{"formula": "monoclinic vanadium(III) oxyfluoride (VOF)", "sg": "P21/c, #14", "xc": "r²SCAN+U", "⟨q_Bader⟩(V) [e]": 2.00, "⟨q_Bader⟩(O) [e]": -1.23, "⟨q_Bader⟩(F) [e]": -0.78}
{"formula": "monoclinic Zn2VO3(PO4)", "sg": "Cm, #8", "xc": "HSE06", "calculated band gap Eg [eV]": 3.92}
{"formula": "ZnInTiF6", "sg": "C2/c", "xc": "r²SCAN+U shifted to the HSE06 gap", "refractive index (589 nm, 12° from c)": 1.62, "589 nm refractive index along an indicatrix axis inclined at 12° to a": 1.63, "nb(589 nm)": 1.64}
{"formula": "tetragonal Sc2PtCu2AuAl2", "sg": "P-4m2, #115", "xc": "r²SCAN", "average volume of scandium atoms by Bader partitioning [Å³]": 10.0, "average volume of platinum atoms by Bader partitioning [Å³]": 27.6, "average volume of copper atoms by Bader partitioning [Å³]": 16.4, "average volume of gold atoms by Bader partitioning [Å³]": 26.8, "average volume of aluminum atoms by Bader partitioning [Å³]": 9.5}